Calculated properties

orthorhombic SrSn<sub>3</sub>Ti<sub>4</sub>O<sub>12</sub> [Amm2, no. 38] (at 12 GPa) was studied in r²SCAN, where its hole mass (harmonic mean over directions) equals 0.573 m_e.
CuFeBi [P4/nmm] was studied in HSE06 (remark: doubtful: it includes the strain energy of another functional's geometry), where its formation energy equals 0.14 eV/atom.
Within WC, MgSc2Co [P4/mmm] is found to have a density of states within about 0.2 eV of the Fermi level of 0.720 states/eV per atom, a mean Fermi velocity of 3.518 10⁵ m/s, a spin polarisation near the Fermi level of 0.47 % and a largest spin moment on one atom of 0.586 μB.
Within LDA, trigonal Rh<sub>3</sub>Zn<sub>2</sub>Sb [P-3m1, no. 164] (-1.6% uniaxial strain along [11-20]) is found to have a volume of 14.1 Å³/atom.
Measurements on unstrained MnCoP (Pnma) find a saturation moment per atom of 1 μB (approximate). hexagonal MnCoP [P-62m, no. 189] (on the lattice of MnRhP) was studied in r²SCAN, where its net magnetic moment equals 1.54 μB/atom.
Within PBEsol, tetragonal AgCu<sub>2</sub>Cl<sub>4</sub> [P-42m, no. 111] is found to have a formation energy of -0.50 eV/atom.
Within PBEsol, cubic ordered Hf<sub>3</sub>Sn<sub>0.5</sub>Si<sub>0.5</sub> [Pm-3, no. 200] (on the lattice of Hf6WSi) is found to have a bulk modulus of 142 GPa.
Within PBEsol, tetragonal MgMnSe<sub>2</sub> [P-4m2, no. 115] (+2% biaxial strain in the (001) plane, other dimensions held) is found to have a hole mass (harmonic mean over directions) of 0.345 m_e, a largest spin moment on one atom of 4.303 μB, a magnetocrystalline anisotropy (positive for an easy axis) of 0.025 meV/atom, a magnetocrystalline anisotropy per volume (positive for an easy axis) of 0.154 MJ/m³, an orbital moment of the most magnetic element of 0.012 μB and an energy relative to the unstrained cell of 6.588 meV/atom.